Computed values

| crystal | space group | theory | remark | formation enthalpy [eV per atom] | experiment |
|---|---|---|---|---|---|
| monoclinic CdGe2Na2S6 | #9 | vdW-DF-cx | - | -0.7 | - |
| Mg48Si34O85(OH)62 | Pm | DFT (PBEsol) | it relaxed far from the starting structure | -2.3 | formation enthalpy = -71425 kJ/mol (antigorite, 298.15 K) |